Simulation summary

bare Cu(111) surface, trichloro(cyclopentadienyl)hafnium adsorbed on a full inhibitor layer of aniline (bound by aniline → C6H6N* + ½ H2; 5.4 per nm²), less one molecule per cell,, 1.48 nm² of surface per supercell by r²SCAN+rVV10 (remark: not checked against measurements) => molecular ΔE_ads (negative for binding) -0.55 eV
hydroxylated α-quartz SiO2(0001) (9.7 geminal silanols/nm²) after adsorption of 5.6 HCl/nm², periodic surface cell, 1.44 nm² in area by HSE06//r²SCAN+rVV10 => shift of the vacuum level from the unmodified surface, relative to the potential deep in the slab 0.48 eV
clean Si(001)-2×1, strained by +1.5% in its plane, reaction As (second layer) + Si (top layer) → As (top layer) + Si (second layer) (direct exchange between the top two layers; the two bonded atoms swap places directly, with no adatom or vacancy to help), 2.44 nm² cell by transition-state theory on HSE06-D3(BJ)//r²SCAN+rVV10 (remark: not checked against measurements; a bare dimer is flat rather than buckled in some state; its electronic state is in doubt; on this stretched face a flat dimer may be lower) => log10 of k in 1/s for the activated step at a temperature of 400 °C 3.4, log10 of k in 1/s for the activated step at a temperature of 600 °C 5.5, log10 of k in 1/s for the activated step at a temperature of 800 °C 6.8, log10 of k in 1/s for the activated step at a temperature of 1000 °C 7.8
cubic Y2O3 (Ia-3), interstitial Au by r²SCAN (remark: the spin is unsure; a lower state may be missing; the guest may have taken a host atom's site) => no. of unpaired electrons for defect charge -1 0.0
F atom loss from gaseous ZrF4(C2H4) to form ZrF3(C2H4) by ωB97M-V//ωB97X-D3(BJ) (remark: not checked against measurements) => bond dissociation energy D_0 6.03 eV
C at the coincidence interface of Cu(111) with C-terminated 3C-SiC(-1-1-1), one solute atom per 0.72 nm², matched at 13:9 surface cells, rotated by 13.9°, SiC strained by -1.4% and -1.4% by RPBE (remark: not checked against measurements; an idealized interface, with no sites tried inside the SiC) => solute trapping energy at the most stable trap site relative to an interstitial site in bulk Cu, negative if trapped -0.17 eV
cobalt disilicide (CoSi2) (Fm-3m, cubic), freestanding (100) thin film (t = 0.71 nm), 5-atomic-layer slab, Si termination on both surfaces, ordered N overlayer adsorbed on the upper one at a coverage of 7.1 atoms/nm² by PBEsol on rescaled r²SCAN geometries (remark: not checked against measurements) => nitrogen adsorption energy ΔE_ads per adatom (referenced to ½ N2, negative if favorable, without zero-point correction) -0.94 eV
magnesium aluminate spinel (Fd-3m, cubic), B in an interstitial position by r²SCAN with HSE06 band edges (remark: a lower state may be missing; the host's gap may be too narrow) => (+1/0) donor level above the valence band 5.28 eV, (+1/0) donor level below the conduction band 1.91 eV, (0/-1) acceptor level above the valence band 5.85 eV, (0/-1) acceptor level below the conduction band 1.33 eV
tantalum nitride (TaN) (P-6m2, hexagonal), WC structure, sheared on the (0001) plane in the [1-100] direction with 4 GPa superimposed hydrostatic pressure, other stresses relaxed, stress and strain measured from the pressurized state by r²SCAN => length of the most stretched Ta–N bond at 16.1% shear strain 2.529 Å, length of the most stretched Ta–N bond at 17.5% shear strain 2.579 Å, length of the most stretched Ta–N bond at 19.2% shear strain 2.640 Å, length of the most stretched Ta–N bond at 21% shear strain 2.703 Å
amorphous 1:3:2 indium-gallium-zinc oxide, O atom (bonded to 1 In, 1 Ga and 1 Zn; 2.94 Å from the defect) at an O vacancy (charge 0; the missing O was bonded to 2 In, 1 Ga and 1 Zn; nearest metals In at 1.4 Å, Ga at 1.6 Å, In at 2.5 Å, Zn at 2.6 Å and Ga at 3.7 Å) by LAK on r²SCAN geometries (remark: such values missed their lab check; a learned potential made the glass) => ¹⁷O QCC (C_Q) 4.59 MHz
the reaction CH2NC(CH3)NC* → CHNC(CH3)NC* + H* on Co(0001) by harmonic transition-state theory on r²SCAN+rVV10//rev-vdW-DF2 (remark: the same calculation in rev-vdW-DF2 missed its lab check on barriers; its magnetic state may differ from rev-vdW-DF2's) => log10(kf/s⁻¹) at 200 °C 8.5, log10(kf/s⁻¹) at 300 °C 9.3, log10(kf/s⁻¹) at 400 °C 9.9, log10 kb (s⁻¹ per site, unit coverages) at 300 °C 8.6
dissociative ionization of gaseous RuCl3(OH) into RuCl2(OH) + Cl⁺ + 2 e⁻ by electron impact by B2GP-PLYP-D3(BJ)//ωB97X-D3(BJ) (remark: not checked against measurements; a ground state's spin is unsure) => 0 K thermochemical threshold energy 15.60 eV